Simulation summary

| formula | space group | theory | formation energy [eV/atom] |
|---|---|---|---|
| Nb1 Ru1 Si1 | Ima2 | r²SCAN | -0.71 |
| Sc2TaCo3 | P-3m1 | r²SCAN+rVV10 | -0.29 |
| Pd3Bi2 | Cmcm | r²SCAN | -0.25 |
| Ag3TaTe2Se2 | Cmm2 | r²SCAN+rVV10 | -0.33 |
| CaFe2O4-type NaRu2O4 | - | r²SCAN | -1.29 |
| LaRu2Si2 | I4/mmm | r²SCAN | -0.94 |
| CrGeSe3 | R-3 | r²SCAN+rVV10 | -0.57 |
| LiCa3Sb | Cmcm | r²SCAN | -0.52 |